Calculated properties

At the r2SCAN meta-GGA level, ErPtAl in Pnma, No. 62 shows an elastic stiffness constant C$_{11}$ of 177 GPa, an elastic stiffness constant C$_{12}$ of 92.4 GPa, an elastic stiffness constant C$_{13}$ of 98.7 GPa, an elastic stiffness constant C$_{22}$ of 203 GPa, an elastic stiffness constant C$_{23}$ of 100 GPa and an elastic stiffness constant C$_{33}$ of 185 GPa.